First-principles data

We ran r2SCAN on Cu2HfSn (Fm-3m, no. 225) and found that its calculated density is 10.89 g/cc, its formation energy with respect to competing phases is 146 meV per atom, its cohesive energy of the solid is 4.43 eV/atom and its total DOS at the Fermi energy is 0.35 per eV per atom.

We ran r²SCAN+rVV10 on AuBi2 (Pa-3) and found that its calculated density is 12.20 g/cc, its formation energy with respect to competing phases is 1 meV per atom, its cohesive energy of the solid is 2.94 eV/atom and its total DOS at the Fermi energy is 0.48 per eV per atom.

We ran r2SCAN on Ag8In8NTe15 (C2) and found that its calculated density is 5.95 g/cc, its formation energy with respect to competing phases is 76 meV per atom, its cohesive energy of the solid is 2.81 eV/atom and its total DOS at the Fermi energy is 0.30 per eV per atom.

When PbO (Cmcm, no. 63) is calculated with r²SCAN+rVV10, the calculated density is 9.70 g/cc, the formation energy with respect to competing phases is 53 meV per atom and the cohesive energy of the solid is 4.19 eV/atom. As measured, PbO (phase not stated) has a density of 9.6 g/cm³ and a cohesive energy of 662 kJ/mol (heats of formation).

When Li2Mg2Cu (R-3m, no. 166) is calculated with LDA, the calculated density is 2.59 g/cc, the formation energy with respect to competing phases is 15 meV per atom and the total DOS at the Fermi energy is 0.37 per eV per atom.

When PrNi2Bi2 (P4/nmm) is calculated with r²SCAN+rVV10, the calculated density is 10.48 g/cc, the formation energy with respect to competing phases is 99 meV per atom and the total DOS at the Fermi energy is 0.42 per eV per atom.

When Sc4Tc6Si8C (P1) (no spin) is calculated with r2SCAN, the calculated density is 6.12 g/cc, the cohesive energy of the solid is 5.89 eV/atom and the total DOS at the Fermi energy is 0.261 per eV per atom.

We ran r²SCAN+rVV10 on ordered CdTe0.5Se0.25S0.25 (I-42m, no. 121) and found that its calculated density is 5.56 g/cc, its formation energy with respect to competing phases is 26 meV per atom and its cohesive energy of the solid is 2.61 eV/atom.

We ran r2SCAN on MnNb3O6 (C2/m) and found that its calculated density is 6.05 g/cc, its formation energy with respect to competing phases is 28 meV per atom and its cohesive energy of the solid is 6.48 eV/atom.

We ran PBEsol on CdGaSbTe (R3m, no. 160) and found that its calculated density is 5.74 g/cc, its formation energy with respect to competing phases is 34 meV per atom and its total DOS at the Fermi energy is 0.00 per eV per atom.

When Heusler Ni2TiGa (Fm-3m, no. 225) is calculated with r2SCAN, the calculated density is 7.87 g/cc, the formation energy with respect to competing phases is -40 meV per atom, the cohesive energy of the solid is 4.75 eV/atom and the total DOS at the Fermi energy is 0.84 per eV per atom.

We ran r2SCAN on MoAs4 (C2/c) and found that its calculated density is 6.63 g/cc, its formation energy with respect to competing phases is 67 meV per atom, its cohesive energy of the solid is 3.50 eV/atom and its total DOS at the Fermi energy is 0.14 per eV per atom.